[RPBE ΔSCF on r²SCAN+rVV10 geometries] uncovered (0001) face of cobalt, surface Co atom (bonded to 9 Co, and to Si of the adsorbate; level with the adsorbate-free surface's top heavy atom; one of 3 alike) beside reacted SiH2I2 (split into SiH (on Co), H (on Co) and 2 × I (on Co)), surface concentration Γ = 1.19 nm⁻² (remark: its lab check passed, but had no case like this; other products may be lower; about the mean of a spin-split line): ΔBE(Co 2p3/2) vs. the substrate peak = -0.13 eV
[r²SCAN ΔSCF on r²SCAN+rVV10 geometries] Si-terminated bare CoSi2(111) surface (outermost trilayer Si-Co-Si), surface Co atom (bonded to H and 7 Si; 0.6 Å below the adsorbate-free surface's top heavy atom) beside reacted H2S (split into SH (on Co and Si) and H (on Co)), surface concentration Γ = 0.91 nm⁻² (remark: its lab check passed, but had no case like this; other products may be lower): ΔBE(Co 2p3/2) vs. the substrate peak = 0.00 eV, initial-state contribution to the Co 2p3/2 core-level shift relative to the substrate peak = 0.08 eV, Co 2p3/2 final-state shift vs. the substrate line = -0.08 eV
[r²SCAN ΔSCF on r²SCAN+rVV10 geometries] clean NiSi(010) surface (indexed in Pnma with b as the shortest axis), Co atom (bonded to 4 C, and to 2 Si and 2 Ni of the surface) of intact adsorbed CoCp(CO)2, surface concentration Γ = 0.89 nm⁻² (remark: not checked against measurements; the thin slab distorts; the surface is metastable, as it has a lower form; partly dissociated, with a bond stretched by over 18%; a bond of the surface opens; less sure for a transition metal in a compound): core-level Co 2p3/2 binding-energy shift (relative to Co bonded to 7 C in gaseous CoCp(CO)2, after adding the adsorbate-free surface's work function) = -2.95 eV, initial-state part of the Co 2p3/2 shift (relative to Co bonded to 7 C in gaseous CoCp(CO)2, after adding the adsorbate-free surface's work function) = 0.01 eV, final-state (screening) part of the Co 2p3/2 shift (relative to Co bonded to 7 C in gaseous CoCp(CO)2, after adding the adsorbate-free surface's work function) = -2.96 eV